First-principles data

IrCo₂Al₃ (space group P4/mmm) / SCAN+rVV10 / density of states within about 0.4 eV of the Fermi level 0.279 states/eV per atom / spin polarisation near the Fermi level 42.28 % / largest spin moment on one atom 0.355 μB
LaRh6Ge4 (space group P-6m2), Si substituting for Ge (9-fold site), 25% Si / HSE06 / density of states within about 0.4 eV of the Fermi level 0.271 states/eV per atom
A15 wolfram, Hf_W (12-fold site), substitution level 1/32 / HISS / density of states within about 0.4 eV of the Fermi level 0.341 states/eV per atom
Nb₄Mo₅ (space group P3̄m1) / SCAN+rVV10 / density of states within about 0.4 eV of the Fermi level 0.543 states/eV per atom
Y4CoCu3 (space group Pmm2), Mn substituting for Co, 1 in 4 / PBEsol / density of states within about 0.4 eV of the Fermi level 0.897 states/eV per atom / spin polarisation near the Fermi level -11.49 % / net spin moment of the cell 3.026 μB / largest spin moment on one atom 3.008 μB
quadruple perovskite LaRu₄Cu₃O₁₂, P_O, substitution level 1/24 / HSE06 (remark: doubtful: this method may have relaxed the cell to another structure than the given one) / density of states within about 0.4 eV of the Fermi level 0.280 states/eV per atom
BaSrBiF₂ (space group I4mm), Fᵢ⁰, simulation box of 25 atoms / PBEsol (remark: doubtful: a reported test of magnetic order or of stability may not show what is said of it) / density of states within about 0.4 eV of the Fermi level 0.085 states/eV per atom
Ti₂VFe (space group P4/mmm), Mn_V, substitution level 1/8 / OFR2 / density of states within about 0.4 eV of the Fermi level 0.915 states/eV per atom
Y₃PdAg₂ (space group P3̄m1), Li_Pd, substitution level 1/6 / r2SCAN / density of states within about 0.4 eV of the Fermi level 0.658 states/eV per atom
Ga₂Al₂N₃As (space group P1), V_Al⁰ (site 2 of 4), simulation box of 32 atoms / r2SCAN+SOC / density of states within about 0.4 eV of the Fermi level 0.049 states/eV per atom
W₂Ru₅Ir (space group I4/mmm), Ru_W⁰, simulation box of 32 atoms / SOGGA / density of states within about 0.4 eV of the Fermi level 0.853 states/eV per atom
γ-Nb₄N₃ (space group I4/mmm), Mg_Nb (5-fold site), doped with 25% magnesium / HISS / density of states within about 0.4 eV of the Fermi level 0.131 states/eV per atom
MgAu₅Al (space group P4/mmm), In_Au (12-fold site), substitution level 1/20 / PBEsol (remark: doubtful) / density of states within about 0.4 eV of the Fermi level 0.268 states/eV per atom
ordered TiAgCuAl₀.₅Ga₀.₅ (space group P4̄m2) / r2SCAN (remark: doubtful: the cells may differ in a second way, such as a distortion that only some of them made, so their differences needn't come from the stated change) / density of states within about 0.4 eV of the Fermi level 0.503 states/eV per atom
Pt (platinum) (space group Fm3̄m), Pb_Pt, substitution level 1/27 / AM05 / density of states within about 0.4 eV of the Fermi level 1.389 states/eV per atom
TaNb₆C₃N₄ (space group Cm) / vdW-DF / density of states within about 0.4 eV of the Fermi level 0.481 states/eV per atom
MgRhCu₂ (space group P4/mmm), Cu_Rh⁰, simulation box of 32 atoms / LDA / density of states within about 0.4 eV of the Fermi level 0.420 states/eV per atom
NbW₃S₆Se₂ (space group P6̄m2), Wᵢ⁰, simulation box of 36 atoms / rVV10 / density of states within about 0.4 eV of the Fermi level 0.241 states/eV per atom
Sc₅RuNi₂ (space group I4/mcm) / vdW-DF3-opt1 / density of states within about 0.4 eV of the Fermi level 0.947 states/eV per atom
ZrSi2 (space group C2/c), Cd substituting for Zr, 1 in 10 / r2SCAN+rVV10 / density of states within about 0.4 eV of the Fermi level 0.217 states/eV per atom
YAlSn₂ (space group P4/mmm), Alᵢ⁰, simulation box of 32 atoms / LDA / density of states within about 0.4 eV of the Fermi level 0.404 states/eV per atom
Hf2Pd9Sn (space group P4/mmm), Ag substituting for Pd (site 1 of 4), 1 in 18 / PBEsol / density of states within about 0.4 eV of the Fermi level 0.250 states/eV per atom
Sr₅Ga₂Al₃Sn (space group P6̄m2) / HSE06 / density of states within about 0.4 eV of the Fermi level 0.290 states/eV per atom
CaPtZnAl2 (space group I4mm) / HSE06 / density of states within about 0.4 eV of the Fermi level 0.422 states/eV per atom
Ir₂Cu₂SO₅ (space group Cm) / optPBE-vdW / density of states within about 0.4 eV of the Fermi level 0.581 states/eV per atom
WCr₄Al (space group F4̄3m), W_Cr⁰, simulation box of 24 atoms / HSE06 / density of states within about 0.4 eV of the Fermi level 0.384 states/eV per atom
Ca4La3YIr4Zn4 (space group C2) / r2SCAN+SOC / density of states within about 0.4 eV of the Fermi level 0.620 states/eV per atom
ordered Ba₁.₅Sr₀.₅VO₄ (space group Amm2) / vdW-DF / density of states within about 0.4 eV of the Fermi level 0.348 states/eV per atom / spin polarisation near the Fermi level 83.95 %
YNiAl₅ (space group P4/mmm), Hf_Y, doped with 25% hafnium / HSE06 / density of states within about 0.4 eV of the Fermi level 0.256 states/eV per atom
CaRhSb₂ (space group R3m) / PBEsol / density of states within about 0.4 eV of the Fermi level 0.420 states/eV per atom
LaRhNiSnAs (space group P4/nmm), As_Rh⁰, simulation box of 30 atoms / PBEsol / density of states within about 0.4 eV of the Fermi level 0.539 states/eV per atom
ScZr5Ru4 (space group P4/mmm), Ta substituting for Zr (site 3 of 3), 1 in 20 / OFR2 / density of states within about 0.4 eV of the Fermi level 0.788 states/eV per atom